| Crystal | Symmetry | System | Functional | Remark | E$_{surf}$ [J/m^2] | experimental value |
|---|---|---|---|---|---|---|
| Pt2Sn3 | P63/mmc | (0001) surface, 6.5 Å film | PW91 | doubtful: it includes the strain energy of another functional's geometry | 0.7 | - |
| Ti2SiGe3 | P2/c | (001) surface, 4.3 Å film | PBEsol | - | 1.7 | - |
| Bi$_{2}$NbVO$_{8}$ | I$\bar{4}$m2 | (100) surface, slab thickness = 11.1 Å | r²SCAN | - | 0.4 | - |
| sodium lutetium sulfide | R$\bar{3}$m | (11$\bar{2}$0) surface, slab thickness = 3.9 Å | PBE | doubtful: it includes the strain energy of another functional's geometry | 0.7 | - |
| InGa2P3 | Cmc21 | (110) surface, 7.7 Å film | r²SCAN | - | 0.7 | - |
| MnReGe2 | P21 | (001) surface, 14.4 Å film | r²SCAN | doubtful: it includes the strain energy of another functional's geometry | 2.1 | - |
| CsInO$_{2}$ | P6$_{3}$/mmc | (11$\bar{2}$0) surface, slab thickness = 5.1 Å | PBEsol | - | 0.5 | - |
| wurtzite magnesium oxide | P6$_{3}$mc | (10$\bar{1}$0) surface, slab thickness = 8.6 Å | SevenNet-l3i5 (machine-learned potential) | - | 1.2 | MgO (Fm-3m): surface energy 1.2 J/m² (experimental) |
| C54 TiGe2 | Fddd | (010) surface, 6.4 Å film | r²SCAN | - | 1.3 | - |
| lanthanum lutetium oxide | P3m1 | (11$\bar{2}$0) surface, slab thickness = 7.5 Å | MACE-MPA-0+D3(BJ) (machine-learned potential) | - | 1.4 | - |
| ordered Cd$_{0.2}$Hg$_{0.8}$Se | I$\bar{4}$m2 | (100) surface, slab thickness = 8.9 Å | Stillinger-Weber (force field) | - | 0.6 | - |
| ZrTaC2 | P4/mmm | (110) surface, 4.6 Å film | PET-MAD-S 1.6 (machine-learned potential) | - | 1.8 | - |